DFT results

| Crystal | Case | Theory | Remark | Energy with respect to surface-adsorbed C [eV] |
|---|---|---|---|---|
| C in a subsurface interstitial site of TiN(100) | 1.4 × 10¹⁴ C atoms/cm², most stable position in the 2.15–4.3 Å depth range | RPBE on rescaled rev-vdW-DF2 geometries | the same calculation in rev-vdW-DF2 missed its lab check on pure metals; a host atom moved far off its site; reference state: run without spin, though it may be magnetic | 2.39 |